Computed values

1. Li₅V₂Mo₃O₁₀ (C2/m, monoclinic): r2SCAN+U+rVV10 crystallographic density Dx 5.08 g/cc, decomposition energy (negative if stable) 2 meV per atom
2. NbVB8 (Pmmm): PBE ΔEf -0.2 eV atom⁻¹
3. ThTi₂N₄ (P2₁/m, monoclinic): r2SCAN ΔEf -1.7 eV atom⁻¹
4. Cs₂LiLuBi₂ (P-4m2, tetragonal): r2SCAN ΔEf -0.7 eV atom⁻¹
5. Ti₂Be₃Ga (R-3m, rhombohedral): r2SCAN average volume per atom 12 Å3/atom
6. NiMnF₄ (I4₁md, tetragonal): r2SCAN max. atomic moment 4.17 μ_B, volume magnetization μ0M 0.00 T, E(lowest non-FM order) − E(FM) -44 meV per magnetic atom
7. LiFeZnP₂ (P-4m2, tetragonal): r2SCAN crystallographic density Dx 3.81 g/cc, cohesive energy 3.24 eV atom⁻¹
8. GdAu₂Si₂ (I4/mmm, tetragonal): r2SCAN crystallographic density Dx 10.88 g/cc, decomposition energy (negative if stable) -9 meV per atom, cohesive energy 4.64 eV atom⁻¹, N(EF) 0.23 per eV per atom